La on Hf's site in HfSiO4 in I41/amd (charge 0, spin 1/2, about C1 symmetry, nucleus: O with 1 Si at 1.65 Å and 1 Hf at 2.09 Å, with the most spin) was studied in hybrid DFT (HSE06) (remark: the defect's images may have set the spin's place), where its smallest-magnitude principal value of the ¹⁷O hyperfine tensor equals 34.4 MHz, its intermediate-magnitude principal value of the ¹⁷O hyperfine tensor equals 35.4 MHz, its ¹⁷O HFC principal value A_ii (greatest in magnitude) equals -239 MHz and its core-polarisation term of the isotropic ¹⁷O HFCC equals 77.2 MHz.
a lone Pt adatom on 1.5% biaxially compressed Cu(100) was studied in r2SCAN+rVV10 (remark: this method missed its lab check on metal adatoms), where its E_ads (vs. isolated atom, negative = bound) equals -5.382 eV.